First-principles data

| Compound | Symmetry | System | Functional | Result |
|---|---|---|---|---|
| Th2N2Se | P-3m1, #164 | - | r²SCAN | max. phonon frequency 611 1/cm; highest LO phonon frequency at Γ 610 1/cm; average phonon wavenumber 249 1/cm; Debye characteristic temperature from the first moment of the phonon spectrum 479 K; largest phonon band gap 47 1/cm; phonon zero-point energy E_ZP 46.4 meV atom⁻¹ |
| AgCd2AlSe4 | I-42m | holes | HSE06 + spin-orbit coupling | (PF/τ)_max (300 K) 16 ×10¹⁰ W/(m K² s); (PF/τ)_max (600 K) 35 ×10¹⁰ W/(m K² s); (PF/τ)_max (900 K) 47 ×10¹⁰ W/(m K² s) |